First-principles data

- HgIn2SnI4 (space group C2/m): HSE06 formation enthalpy -0.51 eV atom⁻¹